Calculated properties

| compound | space group | functional | phonon-limited resistivity at room temperature along the most conductive direction (r2SCAN) [μΩ·cm] |
|---|---|---|---|
| HfY₅N₆ | C2/m | DFT (r2SCAN) | 16.51 |